crystal & space group & case & functional & remark & result \\
\hline
clean β-Si3N4(0001) slab & - & B atom (in BF2; bonded to 2 F, and to N of the surface) of reacted BF3 (split into BF2 (on N and Si) and F (on Si)), θ = 0.67 nm⁻² & r2SCAN on r2SCAN+rVV10 geometries & the surface is metastable, as it has a lower form; other products may be lower & ground-state Bader charge of B 2.36 e \\
B-for-Mo substitution in amorphous Mo2C & - & average over sites & r2SCAN & a learned potential made the glass & B Bader charge -0.29 e; volume assigned to boron by Bader partitioning of the charge density 9.3 Å3; B magmom 0 μ_B; distance between B and the closest atom 1.91 Å \\
Ni2Al3 & P-3m1 & B trapped at a vacancy of Al, the lowest of the inequivalent Al sites, B next to 6 Ni and 6 Al & r2SCAN & - & net Bader charge of boron -0.31 e; boron atomic volume V from Bader partitioning 10.8 Å3 \\
buckled-dimer Si0.5Ge0.5(100)p(2×2) surface without adsorbates & - & B atom (in BF2; bonded to 2 F, and to Ge of the surface) of reacted BF3 (split into BF2 (on Ge) and F (on Si)), θ = 0.82 nm⁻² & r2SCAN on r2SCAN+rVV10 geometries & one random arrangement of the alloy; other products may be lower & ground-state Bader charge of B 1.58 e \\